Computed values

layered hexagonal (held flat) GaN with Y on 16.7% of the cation sites, clamped to the wurtzite phase's (0001) plane at +3% biaxial strain, one quasi-random Ga40Y8N48 cell / LDA (remark: not checked against measurements) / energy referenced to the wurtzite film 310.3 meV per formula unit